Within DFT (r2SCAN), Ba7Mg2Au2 (Cmmm) is found to have a magnesium electric field gradient (Vzz) of -0.32 ×10²¹ V/m², a η of the EFG at Mg of 0.84, a magnitude of CQ(Mg) of 1.56 MHz, a highest pure quadrupole resonance frequency of magnesium of 0.424 MHz, a gold electric field gradient (Vzz) of -17.2 ×10²¹ V/m² and a η of the EFG at Au of 0.04.
A bismuth antisite on the gallium site in monoclinic Ca2BiGaO6 (P2_1/c) was studied in r2SCAN with HSE06 band edges (remark: further charges may be stable), where its (+1/+2) CTL below the CBM equals 0.26 eV.
Re(0001)/ML BiOBr was studied in r2SCAN+rVV10 with HSE06 band edges (remark: this method failed a lab check: a barrier's change between two contacts, against spectra), where its electron injection barrier equals -0.661 eV.
hexagonal Y3Ir2PdIn3 (P-62m) was studied in DFT (r2SCAN), where its iridium electric field gradient (Vzz) equals 31.1 ×10²¹ V/m², its η of the EFG at Ir equals 0.00, its magnitude of CQ(Ir) equals 614 MHz and its highest pure quadrupole resonance frequency of iridium equals 307 MHz.
Rb3Fe2H9 (P63/mmc) was studied in r2SCAN shifted to the HSE06 gap, where its direct-transition absorption onset at α = 1 × 10⁴ cm⁻¹ equals 2.98 eV, its calculated optical absorption onset relative to Eg equals 0.00 eV, its direct-transition absorption onset at α = 10 × 10⁴ cm⁻¹ equals 3.14 eV, its absorption coefficient at 589 nm from direct transitions equals 0.00 per μm and its ideal PCE at 0.5 μm absorber thickness (direct transitions only) equals 3.3 %.
Within DFT (r2SCAN), the 197Au Mössbauer spectrum of orthorhombic CaY2AgAu2Al3 (Amm2) is found to have a ΔEQ(Au) of 2.06 mm/s, a gold electric field gradient (Vzz) of 19.0 ×10²¹ V/m² and a η of the EFG at Au of 0.37.
tetragonal Ba2Pt4In3Sn (P-4m2) was studied in DFT (r2SCAN), where its η of the EFG at Ba equals 0.13.
Free carriers (electrons) in alpha-AgSbS2 (C2/c) was studied in r2SCAN + SOC, where its S (300 K, doping 1e+20 cm⁻³) equals -151 uV/K and its S (300 K, doping 1e+21 cm⁻³) equals -26 uV/K.
A native magnesium interstitial in orthorhombic MgTe2O5 (Pbcn) was studied in r2SCAN with HSE06 band edges (remark: further charges may be stable), where its unpaired electron number in the q = +2 state equals 0.00, its unpaired electron number in the q = +1 state equals 1 and its unpaired electron number in the q = 0 state equals 0.00.
CeIrSb (Pnma) was studied in DFT (r2SCAN), where its iridium electric field gradient (Vzz) equals 12.4 ×10²¹ V/m², its η of the EFG at Ir equals 0.53, its magnitude of CQ(Ir) equals 245 MHz, its highest pure quadrupole resonance frequency of iridium equals 128 MHz and its η of the EFG at Sb equals 0.05.
Within r2SCAN + SOC, tetragonal Ba3CoN2F (P4/mmm) is found to have a MAE per unit volume of -0.024 MJ/m³ and a MCA energy of -0.022 meV per magnetic atom.
Within r2SCAN + SOC, orthorhombic BaLaCuSe3 (Cmcm) is found to have a ratio of electrical conductivity to relaxation time at 600 K without doping of 6.6e-06 ×10¹⁸ per Ω m s.